Crystal	Space group	System	Functional	Remark	Result
monoclinic PbZnO2(010)	P2_1/m, No. 11	16.5-Å-thick slab	HSE06+D3(BJ)	doubtful: the cells may differ in a second way, such as a distortion that only some of them made, so their differences needn't come from the stated change	calculated smallest valence-to-conduction band gap at the same k-point 2.899 eV
monoclinic TaNbW2Se7Te	Cm, No. 8	-	r2SCAN+rVV10	-	density of states within about 0.4 eV of the Fermi energy 0.422 states/eV per atom